DFT results

compound & space group & case & method & remark & ¹⁴N Fermi contact hyperfine constant [MHz] & ¹⁴N anisotropic hyperfine constant b (A∥ = a + 2b) [MHz] \\
\hline
wurtzite AlN & P63mc & Zn on Al's site next to Zr on Al's site, charge +1, spin 1/2, about Cs symmetry, nucleus: N with 4 Al at 1.89 to 1.90 Å, 2.92 Å from the atom with the most spin & r²SCAN on HSE06 geometries & in a test radical the isotropic part was over 25% off the all-electron value & 3.62 & 2.81 \\